Calculated properties

Within r²SCAN, a (101)-oriented surface of TiVP [Pnma] is found to have a WF of 3.84 eV.
The (100) surface of RhGeTe4 [C2/m] was studied in r²SCAN+rVV10, where its WF equals 5.06 eV.